formula	case	theory	remark	result
stepped 4H-SiC(000-1) surface with bilayer steps, H-terminated except at the reaction site	reaction SiF4(g) → SiF3* + F* (dissociative adsorption; SiF3 goes to the Si atom and F to the C atom) at an atom of a step's edge and the lower terrace's nearest (bare Si and bare C), 2.62 nm² surface cell	r²SCAN+rVV10	-	d_Si-Si (new bond, final state) 2.37 Å; F-C bond length of the newly formed bond in the product 1.47 Å
an O vacancy near the interface of amorphous HfO2 on amorphous Al2O3	5.0 Å into the amorphous Al2O3 from interface 1	TASK	one site in one model; a metastable level in HSE06; the defect moves or rebonds away from this site; includes a wider rearrangement of the stack; an unsure charge correction; a lower structure may be missing; the same calculation in HSE06 missed its lab check	+2/+1 CTL referenced to the VBM of amorphous HfO2 4.28 eV
In2O3 (Ia-3) with Bi on 6.25% of the In sites (1.9×10²¹ cm⁻³)	periodic array of neutral dopants, site beside 6 O, at the undoped r2SCAN lattice, site symmetry -3, no spin-orbit coupling	HSE06 on r²SCAN geometries	not checked against measurements; another form is close in energy, and other methods may prefer it; the conduction band edge is ill-defined	energy of the lowest split conduction-band-edge level in the doped crystal relative to the undoped edge -1.831 eV; spectral weight of the lowest CBM-derived level 40 %; shift with doping of the next-to-lowest level of the split conduction band minimum (CBM) 0.760 eV; fraction of conduction-band-edge spectral weight in the second lowest of the split levels 58 %
non-crystalline Ga-Zn oxide of metal composition Ga:Zn = 1:5	O atom (neighbours Ga at 1.84 Å (which has 4 O), Zn at 1.94 Å (4 O), Zn at 2.08 Å (5 O), Zn at 2.32 Å (5 O)), defect-free quenched configuration #3, spectral broadening 1 eV, measured ZnO peak used as the energy calibration standard	LAK with a full core hole on r²SCAN geometries	not checked against measurements; a learned potential made the glass	X-ray absorption cross-section σ at O K-edge peak 1 of 2 0.96 Mb; O K-edge absorption cross section at the 2nd of 2 peaks 0.85 Mb
ruthenium (0001) bearing a complete H adlayer in the fcc positions	surface Ru atom (bonded to 4 H and 9 Ru, and to Si of the adsorbate; 0.3 Å above the adsorbate-free surface's top heavy atom; one of 2 alike) beside intact adsorbed SiH3(NEt2), adsorbate coverage of 0.99 per nm²	PBEsol ΔSCF on r²SCAN+rVV10 geometries	its lab check passed, but had no case like this	Ru 3d5/2 BE (vs. EF, one-point calibration to experiment) 279.92 eV; Ru 3d5/2 core-level shift with respect to the substrate line -0.07 eV
amorphous oxide with a metal composition of In:Ga:Zn = 3:2:1	O atom (bonded to 2 In, 1 Ga and 1 Zn; 3.84 Å from the defect) at an O vacancy (charge 0; the missing O was bonded to 1 In, 1 Ga and 2 Zn; nearest metals In at 1.7 Å, Zn at 1.9 Å, Zn at 2.2 Å, Ga at 2.6 Å and In at 3.6 Å)	r²SCAN	not checked against measurements; a learned potential made the glass; includes a lasting rearrangement of the glass; with the core hole its sign may differ	initial-state contribution to the O 1s binding energy shift from the average over O atoms in the defect-free film 0.36 eV; initial-state contribution to the O 1s binding energy shift, referenced to the same atom with no defect present -0.18 eV
non-crystalline Ga-Zn oxide of metal composition Ga:Zn = 1:2	O atom (bonded to 2 Ga and 1 Zn at 1.83 to 2.03 Å) (the higher in coupling of 2 such), quenched structure 6, no defects	r²SCAN	such values missed their lab check; a learned potential made the glass	¹⁷O QCC (C_Q) 5.97 MHz; asymmetry ηQ of the quadrupole coupling tensor 0.86
V_N–H complex near the Al2SiO5/GaN(0001) interface	depth 1.5 Å in the GaN, Ga-polar (0001) face against Al2SiO5, interface 1	HSE06	one site in one model; includes a wider rearrangement of the stack; its depth differs with its charge; not checked against measurements	H binding energy at fixed charge state q = -1 (free-atom reference, positive = bound) 1.88 eV; H binding energy at fixed charge state q = -2 (free-atom reference, positive = bound) 2.39 eV
CH3C/NiAl(100) adlayer system with Al termination	surface cell area 1.0 nm²	optB88-vdW//rev-vdW-DF2	not checked against measurements	average formation energy per adsorbate at a coverage of 7.0 nm⁻², relative to gas-phase CH4 and H2 1.90 eV; average formation energy per adsorbate at a coverage of 8.0 nm⁻², relative to gas-phase CH4 and H2 1.94 eV
reaction Hf(MeCp)2* → Hf(MeCp)* + (MeCp)* on Si-terminated HfSi(210) (axes b < c < a)	-	RPBE//rev-vdW-DF2	-	ETS − EIS, with the adsorbed reactant as initial state 0.50 eV
hydroxylated (0001) surface of α-Al2O3 with a bridging OH density of 15.3 nm⁻²	C atom (in C4H10O2Si; bonded to 2 H, O and C; one of 2 alike) of the adsorbed product of the step O-H* + O-Si(OEt)3* → (O)2Si(OEt)2* + EtOH (earlier: Si(OEt)4 binds at O-H and loses OEt as EtOH), adsorbate coverage of 0.73 per nm²	HSE06 ΔSCF on r²SCAN+rVV10 geometries	not checked against measurements; the product may have lower forms	C 1s BE shift vs. the C bonded to C, O and 2 H in tetraethoxysilane vapour -0.87 eV
individual Si atom on a suspended, defect-free single-layer h-BN membrane	as landed	r²SCAN+rVV10	-	guest harmonic frequency ω (highest mode, sheet held rigid) 194 cm-1